Within RPBE//rev-vdW-DF2, AlClF2* → AlF2* + Cl* on the Al-terminated NiAl(100) surface (remark: this method puts whole depositions too far uphill) is found to have a reaction energy for separately adsorbed reactants and products of -0.01 eV. the gas-phase abstraction by NH2 from Cu(N,N'-dimethylacetamidinate), giving Cu(CH3NC(CH2)NCH3) + NH3 (Me-amd: N,N'-dimethylacetamidinate) was studied in ωB97X-D3(BJ), where its ΔS‡(298 K, 1 bar) relative to separated reactants on the doublet surface equals -186.5 J/(mol K) and its ZPVE term in the enthalpy barrier for the doublet channel with respect to infinitely separated reactants equals 4.6 kJ/mol.